Simulation summary

Compound & Symmetry & Case & Theory & Result \\
\hline
rhombohedral Ga4In3P5As2 & R3m, No. 160 & +3% (0001) biaxial strain, out-of-plane dimension fixed & r2SCAN & average nearest-neighbour interatomic distance 2.461 Å; minimum first-shell coordination distance d_min of P 2.375 Å; maximum first-shell P–neighbour separation r_max 2.583 Å \\
orthorhombic TeO2 & Ima2, No. 46 & - & rev-vdW-DF2 & CBM effective mass 0.45 m_e \\
trigonal Sn9Si2C & P3m1, No. 156 & - & r2SCAN & calculated energy band gap 0.0 eV \\
orthorhombic ordered Ta0.5Nb0.5Pd2 & Cmmm, No. 65 & - & HSEsol & density of states within about 0.2 eV of the Fermi energy 0.343 states/eV per atom \\